fluorinated monoclinic ZrO2(-111), with 18.0 F per nm², ligand transfer F* + SiCl4 → Cl* + SiFCl3, which hands Cl to a top Zr atom (originally bonded to 5 F and 3 O; already with 1 Cl in place of as many F), 1.33 nm² cell by r2SCAN+rVV10 (remark: the product has a lower form; the starting surface has a lower form; the surface is metastable, as it has a lower form) -> reaction ZPE change, ΔZPE_rxn (separated products minus separated reactants) 0.01 eV